First-principles data

We ran DFT (r2SCAN) on Ir1 Mg2 Sn1 (space group P63/mmc) and found that its mean atoms-in-molecules (AIM) charge on Mg is 1.55 e, its mean atoms-in-molecules (AIM) charge on Ir is -3.02 e and its mean atoms-in-molecules (AIM) charge on Sn is -0.08 e.

When Hf3Co (space group Imm2) is calculated with DFT (r2SCAN), the mean atoms-in-molecules (AIM) charge on Hf is 0.60 e and the mean atoms-in-molecules (AIM) charge on Co is -1.81 e.

When H7 Na3 Os1 (space group P42/mnm) is calculated with DFT (r2SCAN), the mean atoms-in-molecules (AIM) charge on Na is 0.85 e, the mean atoms-in-molecules (AIM) charge on Os is 0.38 e and the mean atoms-in-molecules (AIM) charge on H is -0.42 e.

When Co1 F6 Rh1 (space group C2) is calculated with r2SCAN+U, the mean atoms-in-molecules (AIM) charge on Co is 1.67 e, the mean atoms-in-molecules (AIM) charge on Rh is 2.01 e and the mean atoms-in-molecules (AIM) charge on F is -0.61 e.

We ran DFT (r2SCAN) on Sc3Sn (space group I4/mmm) and found that its mean atoms-in-molecules (AIM) charge on Sc is 0.73 e and its mean atoms-in-molecules (AIM) charge on Sn is -2.20 e.

We ran DFT (r2SCAN) on Ga1 Pd3 Sc2 (space group P-3m1) and found that its mean atoms-in-molecules (AIM) charge on Sc is 1.63 e, its mean atoms-in-molecules (AIM) charge on Pd is -1.14 e and its mean atoms-in-molecules (AIM) charge on Ga is 0.16 e.

When Ga8 Pt3 Sr3 (space group C2/m) is calculated with DFT (r2SCAN), the mean atoms-in-molecules (AIM) charge on Sr is 1.33 e, the mean atoms-in-molecules (AIM) charge on Pt is -1.40 e and the mean atoms-in-molecules (AIM) charge on Ga is 0.03 e.

When C19H16N2O2S (space group P-1) is calculated with r2SCAN+rVV10, the mean atoms-in-molecules (AIM) charge on C is 0.20 e, the mean atoms-in-molecules (AIM) charge on H is 0.06 e, the mean atoms-in-molecules (AIM) charge on O is -1.18 e, the mean atoms-in-molecules (AIM) charge on N is -1.26 e and the mean atoms-in-molecules (AIM) charge on S is 0.20 e.

We ran DFT (r2SCAN) on Ag1 Pt4 (space group I4/mmm) and found that its mean atoms-in-molecules (AIM) charge on Pt is -0.06 e and its mean atoms-in-molecules (AIM) charge on Ag is 0.24 e.

We ran r2SCAN+rVV10 on Ag2 Cs2 S1 Se1 (space group P21/m) and found that its mean atoms-in-molecules (AIM) charge on Cs is 0.80 e, its mean atoms-in-molecules (AIM) charge on Ag is 0.13 e, its mean atoms-in-molecules (AIM) charge on Se is -0.89 e and its mean atoms-in-molecules (AIM) charge on S is -0.98 e.

We ran DFT (r2SCAN) on Au1 Ba4 Sr1 (space group P21/m) and found that its mean atoms-in-molecules (AIM) charge on Ba is 0.61 e, its mean atoms-in-molecules (AIM) charge on Sr is -0.60 e and its mean atoms-in-molecules (AIM) charge on Au is -1.86 e.

When Nb15 Ta1 (space group Cmmm) is calculated with DFT (r2SCAN), the mean atoms-in-molecules (AIM) charge on Ta is -0.20 e and the mean atoms-in-molecules (AIM) charge on Nb is 0.01 e.